{"compound": "an isolated pair of neutral Li and Pb atoms", "system": "lowest electronic state found, relative to the separate atoms", "method": "scalar-relativistic r²SCAN", "remark": "not checked against measurements; lacks spin-orbit coupling, which matters here", "interatomic potential at 2.2 Å [eV]": -1.134}
{"compound": "an O vacancy in amorphous In-Ga-Zn oxide (In:Ga:Zn = 3:2:1)", "system": "174-atom sample no. 5", "method": "HSE", "remark": "a learned potential made the glass; not checked against measurements", "minimax barrier for long-range diffusion starting at the lowest-energy site, charge state +2 [eV]": 1.28}
{"compound": "a-InGaZnO (In:Ga:Zn = 1:1:4)", "system": "Zn atom (bonded to 4 O; 2.49 Å from the defect) at interstitial H (charge +1; as a hydroxyl; nearest metals Zn at 2.5 Å, Zn at 2.5 Å, Zn at 2.6 Å, Zn at 2.7 Å and Ga at 3.2 Å)", "method": "HSE06 on r²SCAN geometries", "remark": "such values missed their lab check; a learned potential made the glass; the sign means little, as η is near 1", "QCC C_Q for Zn-67 [MHz]": -17.0}
{"compound": "fluorinated silica glass (SiOF) at 7 at.% F (simulated as Si₃₆F₈O₆₈)", "system": "reaction Si-O + H2 → Si-H + H-O of one molecule with one Si-O bond, at one 1.63 Å bond picked for a low product, with the attacked Si bonded to 4 O, and the leaving O to 2 Si at an angle of 123° to the bond, before the molecule comes", "method": "r²SCAN+rVV10", "remark": "the glass is a bond-switching model", "attacked-Si Bader charge [e]": 3.26, "net Bader charge on the departing O [e]": -1.63}
{"compound": "aqueous [Ni(CH4N2S)(H2O)5]²⁺", "system": "octahedral, triplet, ligand bound by 1 S; ligand, in any protonation state: thiourea", "method": "B3LYP-D4/C-PCM with no outer waters", "distance from the most positive H to its bonded O atom [Å]": 0.972, "zero-point energy [kJ/mol]": 491.0, "number of atoms coordinated to Ni": 6}
{"compound": "Si(111), with one H on each top Si atom", "system": "etch step (*Si)3SiH + HBr(g) → (*Si)3SiBr + H2(g) (HBr replacing H), 1.15 nm² cell", "method": "HSE06-D3(BJ)//r²SCAN+rVV10", "remark": "r2SCAN+rVV10 missed its lab check on barriers", "ΔE‡ relative to the adsorbed state [eV]": 1.24, "ΔE_TS (relative to the separated reactants) [eV]": 1.04, "backward barrier from the adsorbed product state [eV]": 2.08, "overall barrier height with desorption, max(E_j − E_i) for state j after state i [eV]": 1.24}
{"compound": "layered hexagonal (held flat) GaN with Mg on 16.7% of the cation sites and Nb on 8.33% of the cation sites", "system": "stress-free, one quasi-random Ga36Mg8Nb4N48 cell", "method": "GGA-PBEsol", "remark": "not checked against measurements", "cell length a [Å]": 3.388, "lattice parameter c [Å]": 4.568}
{"compound": "dissociative (e,2e) reaction of gas-phase BF₃ leading to neutral BF₂ and the F⁺ ion", "method": "ωB97M-V//ωB97X-D3(BJ)", "remark": "not checked against measurements", "thermochemical threshold at 0 K [eV]": 24.77}
{"compound": "restructured bare (001) surface of monoclinic HfO₂ following uptake of 17.1 HF per nm²", "system": "removal of one surface atom as H2O(g), simulation cell with a 1.05 nm² cross-section parallel to the surface", "method": "HSE06//r²SCAN+rVV10", "remark": "not checked against measurements; a rebuilt layer, which a real surface needn't reach; an upper bound", "removal energy of the most easily removed site found, with surface species providing any ligands [eV]": 0.62}
{"compound": "a-InGaZnO (In:Ga:Zn = 1:2:1)", "system": "Zn atom (bonded to 4 O at 1.91 to 1.99 Å), sample 4, generated by quenching, no defect introduced", "method": "r²SCAN with semicore states", "remark": "such values missed their lab check; a learned potential made the glass", "QCC C_Q for Zn-67 [MHz]": 17.4}
{"compound": "β-Ga2O3", "space_group": "C2/m", "system": "As on O's site, on the O site with 4 Ga neighbours at a mean 2.01 Å, net spin 0 μB at charge +5 and 1 μB at charge +4", "method": "HISS", "remark": "it has rearranged away from the named sites; the same atoms are lower as another defect; one charge is never the lowest (negative U); an unsure charge correction", "mass-weighted displacement ΔQ between charge states +5 and +4 [amu^½ Å]": 4.06, "maximum displacement of any atom between the q = +5 and q = +4 geometries [Å]": 0.32}
{"compound": "wurtzite GaN co-doped with Ca (16.7% of cation sites) and Hf (16.7% of cation sites)", "system": "film orientation (0001), 0% biaxial strain, Ga₃₂Ca₈Hf₈N₄₈ simulation cell, one quasi-random structure", "method": "r²SCAN+rVV10", "effective CN of Ga": 3.9, "mean bond length at Ga sites [Å]": 1.962, "effective CN of Ca": 4.0, "mean bond length at Ca sites [Å]": 2.287, "effective CN of Hf": 4.0, "mean bond length at Hf sites [Å]": 2.048}
{"compound": "metathesis reaction Ti(CH₃)Cl₃ + AlH₃ → TiHCl₃ + AlH₂(CH₃) in the gas phase", "method": "PBE0-D3(BJ)//ωB97X-D3(BJ)", "remark": "not checked against measurements; a lower saddle may exist", "TS enthalpy at 298 K relative to separated reactants (singlet pathway, step 1 of 2) [kJ/mol]": -7.7}
{"compound": "GaN in the flat-layer P6_3/mmc-type hexagonal structure (planarity imposed), 16.7% of cation sites occupied by La", "system": "pinned to the wurtzite polymorph's (0001) surface mesh, biaxial in-plane strain of 0%, cation disorder from a single Ga₄₀La₈N₄₈ SQS", "method": "HSE06 on r²SCAN+rVV10 geometries", "remark": "this method missed its lab check", "computed band-gap energy (counting any defect levels) [eV]": 2.18}
{"compound": "TiCl₂ adsorbed on C49 TiSi₂(021) with Si termination (a < c < b setting)", "method": "rev-vdW-DF2", "remark": "this method missed its lab check", "formation energy (reference species: Ti(s), HCl(g), H₂(g)) [eV]": -3.82}
{"compound": "SiCl₂* → SiCl* + Cl* on O-precovered Co/Si-terminated CoSi(100) (10.2 O/nm²)", "system": "1.17 nm² of surface per periodic cell", "method": "RPBE//rev-vdW-DF2", "remark": "the surface itself rearranges; the layer rearranges into a lower form than its reference; an adsorbed state may be short-lived; the layer has a lower arrangement that the search missed; the saddle has no imaginary mode on a rigid slab; may include a further rebuilding of the surface", "activation barrier for the back reaction starting from separately adsorbed products [eV]": 1.02}